Simulation summary

HSE06+SOC gives the Ge/Ge0.6875Si0.3125 interface, (001) orientation, at the in-plane lattice constant of Si an electron barrier from the first layer into the second of -0.145 eV, a hole barrier from the first layer into the second of 0.341 eV, a calculated first layer's gap of 0.455 eV and a calculated second layer's gap of 0.651 eV. HSE06+SOC predicts that the In0.6875Al0.0625Ga0.25As/InP interface, (001) orientation, at the in-plane lattice constant of InP has an electron barrier from the first layer into the second of 0.321 eV, a hole barrier from the first layer into the second of 0.464 eV, a calculated first layer's gap of 0.600 eV and a calculated second layer's gap of 1.38 eV.